DFT results

compound, space group, case, theory, result
Fe2Si2Sr, I4/mmm, -, PBEsol, magnetic moment 0.0 Bohr magnetons per atom
AgSbO3, C2/m, -, r²SCAN, volumetric mass density 6.52 g/cm^3; cohesive energy 3.93 eV/atom
Ni2P2O7, P-31m, -, r2SCAN+U, rigidity modulus 62 GPa; elastic modulus 162 GPa
AuS5SbTa, P-1, -, r2SCAN+rVV10, volumetric mass density 6.18 g/cm^3; decomposition energy (negative if stable) 73 meV per atom; cohesive energy 4.31 eV/atom; total DOS at the Fermi energy 0.13 per eV per atom
ScGa2N3, C2/m, no spin, r²SCAN, E_f -0.8 eV/atom
NbPdS3, Pm, spin polarization neglected, r2SCAN+rVV10, mean atomic volume 19 Å^3/atom
Rh2P, Fm-3m, (110) surface, r²SCAN, WF 4.8 eV
CuIrO2, R-3m, -, r²SCAN, volumetric mass density 11.33 g/cm^3; decomposition energy (negative if stable) 161 meV per atom; cohesive energy 4.75 eV/atom; total DOS at the Fermi energy 0.43 per eV per atom